First-principles data

With r2SCAN+rVV10, we obtain for Pb2Se3 (space group R-3c) (+1% biaxial strain in the (0001) plane) a DOS within ~0.2 eV of E_F of 0.807 states/eV per atom, an E(ε) − E(0) of 0.768 meV atom⁻¹ and a mean in-plane normal stress in the tension-positive convention of 0.441 GPa.

Calculations on VZr3O (space group Cmcm) (no spin) with N12 yield a DOS within ~0.2 eV of E_F of 1.344 states/eV per atom.

Calculations on rock-salt hafnium nitride (space group Fm-3m) (-1.2% uniaxial strain along [111]) with DFT (PBEsol) yield a DOS within ~0.2 eV of E_F of 0.300 states/eV per atom, an average electron speed at the Fermi level of 10.86 10⁵ m/s, an E(ε) − E(0) of 1.795 meV atom⁻¹ and a uniaxial tensile stress (negative in compression) of -4.029 GPa.

With DFT (PBEsol), we obtain for NiCoSi2 (space group P2_1) (+3.6% biaxial strain in the (010) plane) (remark: doubtful: the average over energy may be far from the value at the Fermi level itself, and can even change the other way) a DOS within ~0.2 eV of E_F of 0.417 states/eV per atom.

Calculations on Ga4SSe3Te2 (space group R3m) with r2SCAN+D3(BJ) yield a DOS within ~0.2 eV of E_F of 0.245 states/eV per atom.

Calculations on Mn4CaBaAs4 (space group Pm) (+1% biaxial strain in the (001) plane) with DFT (PBEsol) yield a DOS within ~0.2 eV of E_F of 0.720 states/eV per atom, a spin polarization around the Fermi energy of 4.13 %, a maximum local spin moment of 2.989 Bohr magnetons, an E(ε) − E(0) of 1.092 meV atom⁻¹ and a mean in-plane normal stress in the tension-positive convention of 0.851 GPa.

With DFT-LDA, we obtain for AlCu2Ti (space group Fm-3m) a DOS within ~0.2 eV of E_F of 0.412 states/eV per atom and an average electron speed at the Fermi level of 5.062 10⁵ m/s.

Calculations on Ni2SSe (space group P-4m2) (on the lattice of Pt2SSe) with LAK (remark: doubtful: the cells may be in different spin or electronic states, so their differences needn't come from the stated change) yield a DOS within ~0.2 eV of E_F of 0.566 states/eV per atom and an average electron speed at the Fermi level of 3.246 10⁵ m/s.

Calculations on CuK2 (space group P6/mmm) with AM05 yield a DOS within ~0.2 eV of E_F of 0.355 states/eV per atom, an average electron speed at the Fermi level of 6.897 10⁵ m/s, an elastic constant C11 of 17.08 GPa, an elastic constant C12 of 18.37 GPa, an elastic constant C13 of 2.60 GPa and an elastic constant C33 of 27.75 GPa.

Calculations on Ni4PtCoMn4 (space group P4/m) with HSE06 hybrid DFT (remark: not the ground state) yield a DOS within ~0.2 eV of E_F of 0.387 states/eV per atom, a spin polarization around the Fermi energy of -38.11 % and a maximum local spin moment of 3.897 Bohr magnetons.

With r2SCAN meta-GGA, we obtain for PdCo3 (space group Pmmn) (on the lattice of Co3Ni) a DOS within ~0.2 eV of E_F of 0.485 states/eV per atom, a spin polarization around the Fermi energy of -52.88 % and a maximum local spin moment of 1.851 Bohr magnetons.

With LDA (VWN), we obtain for IrCrTe (space group Cmcm) (at 4 GPa) a DOS within ~0.2 eV of E_F of 0.452 states/eV per atom.

Calculations on IrCoSi (space group P4/nmm) with r2SCAN meta-GGA yield a DOS within ~0.2 eV of E_F of 0.992 states/eV per atom.

Calculations on Ta2Nb2C3 (space group C2/m) with MVS yield a DOS within ~0.2 eV of E_F of 0.354 states/eV per atom.

Calculations on Cu2ZnPbSe3Te (space group Cm) with DFT (PBEsol) yield a DOS within ~0.2 eV of E_F of 0.323 states/eV per atom.

With DFT (PBEsol), we obtain for Sr2Ti2O5 (space group Pmmm) (on the lattice of Ba2Ti2O5) a DOS within ~0.2 eV of E_F of 0.372 states/eV per atom and a maximum local spin moment of 0.223 Bohr magnetons.

With HSE12s, we obtain for Be5Fe (space group F-43m) a DOS within ~0.2 eV of E_F of 0.158 states/eV per atom, a spin polarization around the Fermi energy of -48.31 % and a maximum local spin moment of 2.730 Bohr magnetons.

Calculations on ZnSnPbSe3 (space group I4mm) (at 2 GPa) with r2SCAN meta-GGA (remark: doubtful: the average over energy may be far from the value at the Fermi level itself, and can even change the other way) yield a DOS within ~0.2 eV of E_F of 0.095 states/eV per atom.

As measured, Fe0.5Co0.5 (alloy) has an ordered moment of 2.9 μB (for Fe, neutron diffraction). Calculations on FeCo (space group Pmma) with r2SCAN meta-GGA (remark: not the ground state) yield a DOS within ~0.2 eV of E_F of 0.968 states/eV per atom, an average electron speed at the Fermi level of 2.655 10⁵ m/s, a spin polarization around the Fermi energy of -76.81 % and a maximum local spin moment of 2.853 Bohr magnetons.

Calculations on TiHfN (space group P4/nmm) with DFT-LDA yield a DOS within ~0.2 eV of E_F of 0.532 states/eV per atom.

Calculations on Sn2NbS6 (space group P-31m) with r2SCAN+rVV10 yield a DOS within ~0.2 eV of E_F of 0.244 states/eV per atom.

Calculations on Al5CuAg4 (space group P4/mmm) with rSCAN yield a DOS within ~0.2 eV of E_F of 0.351 states/eV per atom.

With PBEsol+SOC, we obtain for Ga5IrZr (space group P4/mmm) a DOS within ~0.2 eV of E_F of 0.387 states/eV per atom.

With r2SCAN meta-GGA, we obtain for Si5C2Sn3 (space group Cm) (+1% uniaxial strain along [010]) a DOS within ~0.2 eV of E_F of 0.202 states/eV per atom.

Calculations on MoNbHfS6 (space group R3) with mBEEF (remark: not the ground state) yield a DOS within ~0.2 eV of E_F of 0.163 states/eV per atom, a spin polarization around the Fermi energy of 33.64 % and a maximum local spin moment of 2.012 Bohr magnetons.

Calculations on Zr4C3P (space group R-3m) with DFT-LDA yield a DOS within ~0.2 eV of E_F of 0.173 states/eV per atom.

Calculations on Sn4AlIn3 (space group Cmmm) with WC yield a DOS within ~0.2 eV of E_F of 0.500 states/eV per atom.

With OFR2, we obtain for CoPd2ZrSi4 (space group Pm) a DOS within ~0.2 eV of E_F of 0.380 states/eV per atom.

With HSE06 hybrid DFT, we obtain for Fe3GaN (space group Cmcm) a DOS within ~0.2 eV of E_F of 0.228 states/eV per atom, a spin polarization around the Fermi energy of -16.90 % and a maximum local spin moment of 3.233 Bohr magnetons.

With DFT (PBEsol), we obtain for AlFeSc2C (space group P4/mmm) a DOS within ~0.2 eV of E_F of 0.559 states/eV per atom.

Calculations on Sc2Mn2Ga2C (space group C2/m) (-1.6% biaxial strain in the (001) plane) with SOGGA yield a DOS within ~0.2 eV of E_F of 0.612 states/eV per atom.

Calculations on Pd2Rh2SbAs (space group P4mm) (+2% uniaxial strain along [110]) with r2SCAN+SOC yield a DOS within ~0.2 eV of E_F of 0.153 states/eV per atom.